## α-cristobalite SiO2(101) surface with 4.9 single silanol groups per nm², band of the Si-O stretch of O bonded to Hf and Si (mixed with the Hf-O stretch of O bonded to Hf and Si; motion of the slab's own bonds; one mode per cell) at the reacting site after the step O-HfCl3* + glycol → O-HfCl2(OCH2CH2OH)* + HCl (earlier: HfCl4 binds at O-H and loses Cl as HCl), in-plane cell area of 1.6 nm²
r²SCAN+rVV10 results
remark: the product may have lower forms
mean length of the bonds involved in the stretch: 1.613 Å
interatomic force constant along the bond axis, from the Cartesian Hessian: 24.8 eV/Å²
relative weight of the specified vibration in the band: 48 %

## amorphous In-Ga-Zn-O (In:Ga:Zn = 3:1:2), O atom (bonded to 1 In and 2 Ga; 3.64 Å from the defect) at interstitial H (charge -1; as H on metal; nearest metals Zn at 1.6 Å, Zn at 1.8 Å, Zn at 3.0 Å, Zn at 3.6 Å and Ga at 3.7 Å)
DFT (r2SCAN) results
remark: such values missed their lab check; a learned potential made the glass; usually not the lowest form at this charge; includes a lasting rearrangement of the glass
C_Q(¹⁷O): 5.61 MHz
electric field gradient asymmetry parameter: 0.32

## dinickel silicide [Pnma], Si-site Li (Li(Si)), rich limits from the elemental reference phases or the onset of spontaneous vacancy formation, neglecting secondary compound phases
DFT (r2SCAN) results
remark: not checked against measurements
defect formation energy of dissolved Li, Ni-rich chemical potentials, bulk Li reference: -0.62 eV
defect formation energy of dissolved Li, Si-rich chemical potentials, bulk Li reference: 0.96 eV

## C [Fd-3m], B on C's site next to B on C's site, charge -1, spin 1/2, about D3d symmetry, nucleus: C with 3 C at 1.53 to 1.54 Å and 1 B at 1.56 Å, 1.56 Å from the atom with the most spin, mean of 6 alike
r²SCAN on HSE06 geometries results
site spin magnetisation (Voronoi-cell integration): 0.017 electrons

## bixbyite scandium oxide, diffusion of interstitial In, path: the lowest for long-range travel, charge +1
hybrid DFT (HSE06) results
remark: a rival form or path lies close; not checked against measurements
lowest principal value of the elastic dipole difference, saddle point minus orientation-averaged ground state (positive = expansive): 7.1 eV
intermediate principal component of the activation elastic dipole, saddle point minus orientation-averaged ground state (positive if it expands the crystal): 10.0 eV
maximum eigenvalue of the elastic dipole difference P_saddle − ⟨P_gs⟩, with ⟨ ⟩ the average over orientations (positive = expansive): 14.2 eV

## 2H-molybdenum diselenide [P63/mmc], Mo-site Ir (Ir(Mo))
r²SCAN+rVV10 results
QTAIM charge of the Ir atom with the defect in the +1 charge state: 0.04 e
QTAIM charge of the Ir atom with the defect in the 0 charge state: 0.06 e
QTAIM charge of the Ir atom with the defect in the -1 charge state: -0.01 e

## amorphous In-Zn oxide (In:Zn = 1:1), O atom (bonded to 3 In and 1 Zn; 2.61 Å from the defect) at an O vacancy (charge +2; the missing O was bonded to 4 In; nearest metals In at 2.6 Å, In at 2.7 Å, In at 2.7 Å, In at 2.8 Å and Zn at 3.4 Å)
DFT (r2SCAN) results
remark: such values missed their lab check; a learned potential made the glass; includes a lasting rearrangement of the glass
C_Q(¹⁷O): -2.84 MHz
electric field gradient asymmetry parameter: 0.39

## P6_3mc ZnO with a substitutional As_Zn concentration of 5.9×10²⁰ cm⁻³ (1.39% of Zn sites), dopants neutral and periodically arranged, cell fixed at undoped r2SCAN, Wyckoff site symmetry m, no SOC
TASK on r²SCAN geometries results
remark: not checked against measurements; another form is close in energy, and other methods may prefer it
energy shift of the top of the valence band on doping, with the cores of the host atoms lined up: 0.009 eV
VBM spectral weight: 90 %
As character of the VBM: 0.1 %
CBM shift upon doping, with host-core alignment: 0.087 eV
CBM spectral weight: 91 %
percentage contribution of arsenic to the conduction band minimum (CBM): 2.3 %

## isolated slab with 6 metal-atom layers built from bulk ferroelectric Pca21 HfO2 in the (010) orientation, c-polar, 2×1 surface cell (53 Å²), clean faces, 2 Y_Hf + 1 V_O, in the middle of the film
one-shot HSE06 on r²SCAN+rVV10 orbitals and geometries results
remark: not checked against measurements; includes the doped film's leaving its phase
ΔE_sol (host + bixbyite Y2O3 → doped host + monoclinic HfO2): -0.391 eV per Y

## initially clean Mo(110) surface with N at a coverage of 14.3 × 10¹⁴ cm⁻², recoil ejection of N from the surface, individual trajectory of nitrogen recoiling perpendicularly outward from the very top of the slab, initial kinetic energy 8.372 eV, 2 N–Mo bonds to the surface, 0 K, 0.84 nm² cell
r²SCAN molecular dynamics results
normal kinetic energy of the N atom at 68.85 fs: 0.71 eV

## short-circuited Ta(111)/wurtzite Al0.86B0.14N(0001)/Ta(111) capacitor, N = 8 cation planes, ordered supercell with zigzag chains of the less abundant cation, bcc Ta adapted to the film's in-plane lattice, single domain
LDA on r²SCAN+rVV10 geometries results
remark: the same calculation in r2SCAN+rVV10 missed its lab check; an electrode reconstructed; an interface reacted; includes any change in the interface's bonding
ferroelectric modulation of the electron barrier height (polarisation away from minus towards the electrode): 0.37 eV

## the reaction SiHCl3* → SiHCl2* + Cl* on Si-terminated IrSi(011) (axes b < a < c) precovered with 5.1 F per nm², 1.57 nm² cell
RPBE//rev-vdW-DF2 results
remark: the saddle has no imaginary mode on a rigid slab; the clean surface's value is doubtful; the saddle is mainly another motion than the bond's breaking; it binds differently on the clean surface
transition-state energy relative to that on the clean surface, both referenced to the gas phase: 1.63 eV